When the (0 0 1) MgIrO4 surface [#14] (10.0 Å film) is calculated with DFT (PBEsol), the E_surf is 1.38 J m⁻².

We ran r²SCAN+rVV10 on the (0 1 0) Na4TlI5 surface [#71] (13.2 Å film) and found that its E_surf is 0.17 J m⁻².

We ran DFT (PBEsol) on the (11-20) surface of BaLaAu4 [P6/mmm] (4.8 Å film) and found that its E_surf is 0.90 J m⁻².

When the (1 1 0) Hf2PdAu3 surface [#99] (4.9 Å film) is calculated with DFT (r2SCAN), the E_surf is 1.41 J m⁻².

We ran HISS on the (1 1 0) MnRh2Ga surface [#225] (8.4 Å film) (remark: doubtful: it includes the strain energy of another functional's geometry) and found that its E_surf is 1.92 J m⁻².

When the (1 1 0) CrNiN2 surface [#122] (4.5 Å film) is calculated with DFT (PBEsol), the E_surf is 1.62 J m⁻².

We ran HISS on the (1 1 1) Hf6In2S surface [#225] (15.8 Å film) (remark: doubtful: it includes the strain energy of another functional's geometry) and found that its E_surf is 2.15 J m⁻².

When the (001) surface of UPO4Cl [Cmcm] (7.0 Å film) is calculated with hybrid DFT (HSE06) (remark: doubtful: it includes the strain energy of another functional's geometry), the E_surf is 0.36 J m⁻².

When the (001) surface of Ca5Pt2 [C2/c] (3.7 Å film) is calculated with DFT (r2SCAN), the E_surf is 0.71 J m⁻².

When the (11-20) KAgF6 surface [#166] (11.5 Å film) is calculated with hybrid DFT (HSE06), the E_surf is 0.05 J m⁻².

When the (001) surface of CaSnF6 [Fm-3m] (12.7 Å film) is calculated with hybrid DFT (HSE06), the E_surf is 0.33 J m⁻².

When the (10-10) UPtAl surface [#189] (5.9 Å film) is calculated with DFT (PBEsol), the E_surf is 1.92 J m⁻².

When the (10-10) ordered Mg0.5Zn0.5HfPt2 surface [#166] (5.2 Å film) is calculated with HISS (remark: doubtful: it includes the strain energy of another functional's geometry), the E_surf is 1.45 J m⁻².

When the (10-10) surface of YbNiAl [P-62m] (5.7 Å film) is calculated with DFT (r2SCAN) (remark: doubtful), the E_surf is 1.37 J m⁻².

When the (010) surface of LiO3 [Imm2] (5.0 Å film) is calculated with DFT (r2SCAN), the E_surf is 0.50 J m⁻².

When the (1 0 0) layered perovskite Sr2RuO4 surface [#139] (9.6 Å film) is calculated with DFT (r2SCAN), the E_surf is 1.26 J m⁻².

When the (110) surface of Cs3IrH6 [Fm-3m] (9.5 Å film) is calculated with r²SCAN+D3(BJ)+SOC, the E_surf is 0.44 J m⁻².

When the (11-20) KBaSb surface [#194] (6.0 Å film) is calculated with hybrid DFT (HSE06), the E_surf is 0.39 J m⁻².

We ran DFT (PBEsol) on the (0 1 0) ordered InP0.4As0.4Sb0.2 surface [#8] (6.5 Å film) and found that its E_surf is 0.59 J m⁻².

When the (1 0 1) Sc4HfNi5 surface [#123] (9.2 Å film) is calculated with SOGGA (remark: doubtful: it includes the strain energy of another functional's geometry), the E_surf is 2.12 J m⁻².

When the (10-10) Sc3Rh2In3 surface [#189] (12.8 Å film) is calculated with rMS-RPBEl (remark: doubtful: it includes the strain energy of another functional's geometry), the E_surf is 1.53 J m⁻².

We ran PET-MAD-S 1.6 (machine-learned potential) on the (11-20) surface of TiWN2 [P3m1] (6.1 Å film) and found that its E_surf is 1.48 J m⁻².

When the (1 0 0) ordered GaP0.2As0.8 surface [#44] (4.0 Å film) is calculated with PBEsol+D3(BJ) (remark: doubtful: it includes the strain energy of another functional's geometry), the E_surf is 0.88 J m⁻².

When the (1 0 0) Fr2AgAuCl6 surface [#139] (14.5 Å film) is calculated with HISS (remark: doubtful: it includes the strain energy of another functional's geometry), the E_surf is 0.10 J m⁻².